First-principles data

| formula | case | theory | remark | intensity-weighted band centre (harmonic) [cm-1] |
|---|---|---|---|---|
| a-SiO2 with 4.1 surface OH sites per nm² | band of the Hf-Cl stretch of Cl bonded to Hf (mixed with the torsion of OH bonded to Si; 2 modes per cell) at the reacting site after the step O-H* + HfCl4 → O-HfCl3* + HCl, 1.5 nm² per periodic cell | rev-vdW-DF2 | such values missed their lab check in r2SCAN+rVV10; one small patch, and a learned potential made the glass; the product may have lower forms; less sure, as it couples to atoms that were held | 381 |